Calculated properties

gaseous PdCl2(tmeda), tmeda: tetramethylethylenediamine by PBE0-D3(BJ) -> Pd-Cl bond distance, center to ligand 2.268 Å, Pd-N bond distance, center to ligand 2.107 Å, IAO charge on the central Pd 0.60 e, atoms-in-molecules (AIM) charge of the central Pd atom 0.67 e
gaseous PdCl2⁻, doublet, anion of: palladium dichloride by ωB97X-D3(BJ) -> central atom–ligand distance d(Pd–Cl) 2.338 Å, angle subtended at Pd by two Cl atoms 180 degrees